formula & space group & system & functional & calculated E$_g$^dir [eV] \\
\hline
rhombohedral Mg$_2$ZrTiO$_6$ & R3 & +1% equibiaxial strain in (11$\bar{2}$0) & GLLB-SC & 6.081 \\
C3H6N2S & P21/c & at 0.5 GPa & r2SCAN+D3(BJ) & 3.894 \\
C18H14O2Se2 & P-1 & +0.75% biaxial strain in the (010) plane & GW (G0W0 from HSE06) & 2.606 \\
orthorhombic TlNbF$_8$ & Amm2 & - & N12 & 2.332 \\
monoclinic LaSc$_3$As$_4$Se$_4$ & Pm & - & evGW0@r2SCAN & 0.895 \\
Zr2NbVO8F2 & Cm & - & HSE12s & 4.970 \\
trigonal YLuN$_2$ & P$\bar{3}$m1 & under 4 GPa pressure & MS1 & 0.830 \\
orthorhombic CdHg$_2$S$_2$Se & Cmc2$_1$ & - & TPSSh & 0.681 \\